Simulation summary

Task: estimate the r²SCAN+rVV10 result for N-for-O substitution at the (100)-plane 180° ferroelectric domain wall in o-phase (Pca2_1) ZrO2 (with the tetragonal pattern reversed and the polar layers in register, charge -1, defect at (0.25, 0.75, 0.25) of the non-polar parent's cell, 3-fold O site, one defect per 51 Å² of wall).
Answer: distance from N to its nearest bonded neighbour at the lowest-energy domain-wall site 2.00 angstrom, N Bader charge at the energetically favored wall site -1.66 e, minimum N bond length in the lower-energy domain 2.01 angstrom and q_Bader(N) in the preferred domain -1.65 e